Computed values

compound	system	functional	remark	result
amorphous 5:1:3 indium-gallium-zinc oxide	Zn atom (bonded to 5 O; 3.71 Å from the defect) at interstitial H (charge +1; as a hydroxyl; nearest metals Zn at 2.4 Å, Zn at 2.5 Å, Zn at 2.5 Å, In at 2.6 Å and In at 2.7 Å)	HSE06 on r²SCAN geometries	such values missed their lab check; a learned potential made the glass; the structure isn't a minimum in HSE06; includes a lasting rearrangement of the glass	C_Q(⁶⁷Zn) 17.8 MHz
O vacancy near the monoclinic-ZrO₂(001)/amorphous-SiO₂ interface	in monoclinic ZrO₂, 2.6 Å from interface 2, at a 4-Zr coordinated site	HSE06	one site in one model; this method missed its lab check	(+1/0) charge transition level above the VBM of amorphous SiO₂ 4.57 eV; EC − Et (+1/0, a-SiO₂) 2.90 eV